{"formula": "AlN (wurtzite), In content 4.17% of cation sites", "case": "zero stress, one Al46In2N48 SQS supercell, coherent switching path through the planar layered-hexagonal structure", "xc": "r2SCAN+rVV10", "mean anion displacement relative to the cations [Å]": 1.189, "average effective charge carried by an anion during switching [e]": -2.97}
{"formula": "HfCp2Cl2 adsorbed on bare TiN(100)", "case": "associative (non-dissociative) adsorption at 0.86 nm⁻²", "xc": "r2SCAN+rVV10", "remark": "the program warned about an electronic state", "adsorbate charge state from Bader charge analysis (net charge, electron gain negative) [e]": -0.44, "work function change upon adsorption [eV]": -0.53}